DFT results

According to r2SCAN, CaMg2Ru [Cmcm] has an E_f of 0.0 eV per atom.
According to PBEsol, WPd2Ag [P4/mmm] (under 16 GPa) has a N(E) within ~0.2 eV of E_F of 0.927 states/eV per atom and a Fermi-surface average of v_F of 3.751 10⁵ m/s.